DFT results

According to a mean-field microkinetic model on optB88-vdW//rev-vdW-DF2 (worse than guessing on published processes), thermal ALD cycle RuH₂(PF₃)₄/purge/NH₃/purge/H₂/purge for Ru growth on Ru(0001) (doses: 10 Pa for 2 s then 100 Pa for 10 s then 100 Pa for 10 s, with 5 s purges) (remark: this model missed its lab check; unlimited, CVD-like growth from an endless supply of gas) has a net number of Ru atoms deposited per unit area per cycle at 100 °C of 0.25 atoms/nm², a net number of Ru atoms deposited per unit area per cycle at 300 °C of 0.38 atoms/nm² and a net number of Ru atoms deposited per unit area per cycle at 400 °C of 0.49 atoms/nm².

At the a mean-field microkinetic model on optB88-vdW//rev-vdW-DF2 (worse than guessing on published processes) level, thermal ALD of RuSi on Ru/Si-terminated CsCl-type RuSi(110) from Ru(acac)2(CO)2, then SiHCl3, then H2 (doses: 10 Pa for 2 s then 100 Pa for 10 s then 100 Pa for 10 s, with 5 s purges, acac: acetylacetonate) (remark: this model missed its lab check; the model has no sink for the precursor's carbon, so any that stays limits growth; some by-products' volatility is assumed; saturation is unsure, as dense layers rebuild the surface; no growth of RuSi, with solid SiO2 favoured; that may be false, as this functional puts deposition too far uphill; not yet steady) shows a net number of Ru atoms deposited per unit area per cycle at 100 °C of 0.0096 atoms/nm² and a net number of Si atoms deposited per unit area per cycle at 100 °C of 0.024 atoms/nm².